Computed values

According to a collision-limit estimate on ωB97M-V//PBE0-D3(BJ), the gas-phase reaction Mo(CO)5(N2) → Mo(CO)5 + N2 (remark: not checked against measurements) has a log₁₀ of the upper-bound high-pressure-limit rate coefficient in s⁻¹ at 200 °C of 9.1, a log₁₀ of the upper-bound high-pressure-limit rate coefficient in s⁻¹ at 300 °C of 10.6 and a log₁₀ of the upper-bound high-pressure-limit rate coefficient in s⁻¹ at 400 °C of 11.6.